ZrCo6Si4 (space group P-6m2, no. 187), neutral silicon antisite on the cobalt site (Si_Co) (12-fold site), supercell size: 33 atoms by r2SCAN+rVV10 → density of states within about 0.4 eV of the Fermi level 0.568 states/eV per atom
Ga3InP2As2 (space group Pmm2, no. 25), substitutional lead on the indium site (Pb_In) (next to 2 As and 2 P), 1/4 substitution by r2SCAN → substitution energy 1.8 eV
Ag2Zn3MgF10 (space group Cm, no. 8) by HSE06 → energy of mixing from Mg2AgF5 and Zn2AgF5 in the Cmcm structure 0.149 meV/atom
(100) ZnMnCr2F8 surface (space group C2/m, no. 12), 6.8 Å thick film by PBEsol (remark: not the ground state) → largest spin moment on one atom 4.214 μB
caesium tetrachloroaluminate (space group Pnma, no. 62) by TASK → calculated band gap 8.7 eV
KGaSe2 (space group C2/c) by PBEsol → calculated band gap 2.4 eV
A15 elemental iron by PBEsol+DMFT → largest lasting moment of a d shell in the paramagnet 1.863 μB, largest instantaneous moment of a d shell 2.411 μB
CsTiO6I (space group P312), (11-20) surface, 5.2 Å film by HSE06 → ionization potential 7.9 eV
Pt2SnBi (space group Pmmn), (100) surface, 8.4 Å film by MS-PBEl → work function 4.3 eV
Zn2La3 (space group I4/mmm, no. 139), substitutional gadolinium on the lanthanum site (Gd_La) (13-fold site), 1/15 substitution by HSE06 (remark: doubtful: it includes the strain energy of another functional's geometry) → substitution energy 0.0 eV
Zr2Ti3NbN6 (space group Pmm2), neutral N vacancy (site 6 of 6), 48-atom cell by r2SCAN → mean outward shift of the defect site's first shell of neighbours 0.024 Å, largest shift of a host atom 0.073 Å
ZnMn6GeN2 (space group P4/mmm, no. 123), substitutional cobalt on the zinc site (Co_Zn), 1/4 substitution by r2SCAN (remark: doubtful) → density of states within about 0.4 eV of the Fermi level 0.453 states/eV per atom, spin polarisation near the Fermi level -42.04 %, net spin moment of the cell 59.34 μB, largest spin moment on one atom 3.358 μB
InZr2 (space group P63/mmc, no. 194), neutral missing zirconium atom (v_Zr) (14-fold site), supercell size: 36 atoms by PBEsol → density of states within about 0.4 eV of the Fermi level 0.984 states/eV per atom
(110) Ni5PdFe4 surface (space group Pmmm, no. 47), 8.2 Å thick film by HSE06 → calculated band gap 0.0 eV
Ba2SrFe3O9 (space group P-3m1) by r2SCAN+rVV10 (remark: doubtful: it includes the strain energy of another functional's geometry) → energy of mixing from BaFeO3 and SrFeO3 in the Pm-3m structure 6.248 meV/atom
Ca2Rh3P (space group R-3m), neutral Ca vacancy, 24-atom cell by r2SCAN → mean outward shift of the defect site's first shell of neighbours -0.029 Å, largest shift of a host atom 0.450 Å